Calculated properties

crystal; symmetry; system; theory; remark; result
CoIr2NiSi4; Pm, monoclinic; ε_biax = -1.5% in the (001) plane; LDA; -; DOS within ~0.2 eV of E_F 0.301 states/eV per atom
Co2Cu; I4/mcm, tetragonal; under 12 GPa; GGA-PBE; -; "DOS within ~0.2 eV of E_F 1.079 states/eV per atom; spin polarization near E_F -70.93 %; largest local spin magnetic moment μ_spin 1.650 μ_B"
Fe2PBr; P3m1, trigonal; -; LDA; not the ground state; "DOS within ~0.2 eV of E_F 1.097 states/eV per atom; mean Fermi velocity ⟨v_F⟩ 0.861 10⁵ m/s; largest local spin magnetic moment μ_spin 2.060 μ_B"
ReVS2Se2; P-6m2, hexagonal; -; PBE+D3(BJ); -; DOS within ~0.2 eV of E_F 0.708 states/eV per atom